Simulation summary

| Formula | Method | Remark | Result |
|---|---|---|---|
| scheelite CaWO4(112) on fluorite CaF2(111) | r2SCAN+rVV10 | - | work of separation (WoS) 0.93 J m⁻²; shortest interfacial contact distance 2.17 Å; interface dipole -0.31 eV |
| I-42d SiO2(110) on Pm-3m LaAlO3(110) | r2SCAN+rVV10 | - | work of separation (WoS) 1.93 J m⁻²; shortest interfacial contact distance 1.63 Å; interface dipole 0.36 eV |
| P4/mmm TiAl(101) on F-43m BAs(110) | r2SCAN+rVV10 | this method failed a lab check: work of separation | work of separation (WoS) 2.68 J m⁻² |
| rhombohedral KLaO2(10-14) on orthorhombic ScAlN2(010) [wurtzite (10-10)] | r2SCAN+rVV10 | - | work of separation (WoS) 1.18 J m⁻²; shortest interfacial contact distance 2.13 Å; interface dipole -1.82 eV |
| orthorhombic Pd3Te2(010) on fcc Rh(110) | r2SCAN+rVV10 | - | work of separation (WoS) 3.47 J m⁻²; shortest interfacial contact distance 2.71 Å; Φ(Pd3Te2) − Φ(Rh) 0.12 eV |
| α-Ti3AlC2(0001) on orthorhombic LaYO3(110) | r2SCAN+rVV10 | this method failed a lab check: work of separation | work of separation (WoS) 2.26 J m⁻² |
| F-43m GaP(110) on P-4m2 Si3Ge(112) [diamond structure (110)], fit 3 | r2SCAN+rVV10 | - | interfacial separation energy per unit area 1.92 J m⁻²; shortest interfacial contact distance 2.29 Å; interface dipole -0.13 eV |
| monoclinic Y2GeO5(10-1) on cubic InSb(100) | r2SCAN+rVV10 | - | work of separation (WoS) 0.70 J m⁻²; shortest interfacial contact distance 2.23 Å; interface dipole -0.86 eV |
| Imm2 Cu2SnTe3(010) on F-43m SiC(110) | r2SCAN+rVV10 | this method failed a lab check: work of separation | work of separation (WoS) 1.65 J m⁻² |
| B2 HoRh(110) on spinel Mg2GeO4(110) | r2SCAN+rVV10 | this method failed a lab check: work of separation | work of separation (WoS) 2.81 J m⁻² |
| P63/mmc Sm(0001) on Pm-3m CoAl(110) | r2SCAN+rVV10 | - | work of separation (WoS) 3.18 J m⁻²; shortest interfacial contact distance 2.67 Å; Φ(Sm) − Φ(CoAl) -1.61 eV |
| B-terminated ReB2(0001) with a Ga(010) overlayer | r2SCAN+rVV10 | - | interfacial cleavage energy 1.60 J m⁻²; min(W_sep, 2γ_metal) 1.60 J m⁻²; equilibrium interface separation deq 2.06 Å |
| tetragonal BaTiO3(100) on tetragonal Pb2ZrTiO6(110) [perovskite (100)] | r2SCAN+rVV10 | - | work of separation (WoS) 2.59 J m⁻²; shortest interfacial contact distance 1.98 Å; interface dipole -2.46 eV |
| orthorhombic Si2CN4(100) on rhombohedral AgInO2(01-12) | r2SCAN+rVV10 | - | work of separation (WoS) 1.32 J m⁻²; shortest interfacial contact distance 1.66 Å; interface dipole 0.81 eV |
| Fd-3m PrPt2(110) on Pnma YF3(010) | r2SCAN+rVV10 | this method failed a lab check: work of separation | work of separation (WoS) 0.97 J m⁻² |
| R-3c TeO3(01-12) on Pnma GeS(001) | r2SCAN+rVV10 | - | work of separation (WoS) 1.65 J m⁻²; shortest interfacial contact distance 1.74 Å; interface dipole 4.00 eV |
| Cd(0001) on HfO2(101) (tetragonal zirconia structure) | r2SCAN+rVV10 | this method failed a lab check: a work of adhesion's change between two substrates | interfacial cleavage energy 0.49 J m⁻²; min(W_sep, 2γ_metal) 0.49 J m⁻² |
| Heusler Co2FeSi(100) on rock-salt KH(100) | r2SCAN+rVV10 | this method failed a lab check: work of separation | work of separation (WoS) 0.90 J m⁻² |
| trigonal SnS2(0001) on ε-GaSe(0001) | r2SCAN+rVV10 | - | work of separation (WoS) 0.27 J m⁻²; shortest interfacial contact distance 3.70 Å; interface dipole 0.21 eV |
| tetragonal CuBSe2(101) on tetragonal WO3(001) | r2SCAN+rVV10 | - | work of separation (WoS) 0.63 J m⁻²; shortest interfacial contact distance 1.91 Å; interface dipole -1.44 eV |
| orthorhombic TiGe2(010) on rhombohedral Bi4Se3(0001) | r2SCAN+rVV10 | - | work of separation (WoS) 0.61 J m⁻²; shortest interfacial contact distance 2.87 Å; Φ(TiGe2) − Φ(Bi4Se3) 0.23 eV |
| orthorhombic BaPd(010) on tetragonal Mo5Si3(110) | r2SCAN+rVV10 | - | work of separation (WoS) 1.90 J m⁻²; shortest interfacial contact distance 2.42 Å; Φ(BaPd) − Φ(Mo5Si3) -2.75 eV |
| cubic InP(110) on tetragonal CuGaTe2(110) | r2SCAN+rVV10 | - | interfacial separation energy per unit area 1.32 J m⁻²; shortest interfacial contact distance 2.22 Å; interface dipole -0.01 eV |
| CaO(110) with a Cu(001) overlayer | r2SCAN+rVV10 | this method failed a lab check: a work of adhesion's change between two substrates | interfacial cleavage energy 1.66 J m⁻²; min(W_sep, 2γ_metal) 1.66 J m⁻²; equilibrium wetting angle θeq 100 degrees |